First-principles data

splitting of IrH(PF<sub>3</sub>)<sub>2</sub>⁺ in vacuum into neutral IrH(PF<sub>3</sub>) and the PF<sub>3</sub> cation | ωB97M-V//ωB97X-D3(BJ) (remark: not checked against measurements) | dissociation energy at 0 K 5.50 eV
gas-phase dissociation Ga(EtCp)⁺ → Ga⁺ + EtCp | ωB97M-V//ωB97X-D3(BJ) (remark: not checked against measurements) | dissociation energy at 0 K 1.63 eV
gas-phase dissociation RuCp(SiH3)(CO)⁺ → Ru(SiH3)(CO)⁺ (rearranged) + Cp | ωB97M-V//ωB97X-D3(BJ) (remark: not checked against measurements) | dissociation energy at 0 K 4.15 eV
splitting of BCl(OH<sub>2</sub>)⁺ in vacuum into neutral BCl and the H<sub>2</sub>O cation | ωB97M-V//ωB97X-D3(BJ) (remark: not checked against measurements) | dissociation energy at 0 K 5.19 eV
the gas-phase dissociation PtHMe3⁺ → PtHMe2⁺ + CH3 | ωB97M-V//ωB97X-D3(BJ) (remark: not checked against measurements) | dissociation energy at 0 K 0.95 eV
the gas-phase dissociation AlOF2⁻ → AlF2 + O⁻ | ωB97M-V//ωB97X-D3(BJ) (remark: not checked against measurements) | dissociation energy at 0 K 6.52 eV
gas-phase dissociation AlMe2(tBu)⁺ → AlMe2 + tBu⁺ | ωB97M-V//ωB97X-D3(BJ) (remark: not checked against measurements) | dissociation energy at 0 K 2.01 eV
gas-phase dissociation GaCpMe⁺ → GaCp + CH3⁺ | ωB97M-V//ωB97X-D3(BJ) (remark: not checked against measurements) | dissociation energy at 0 K 4.64 eV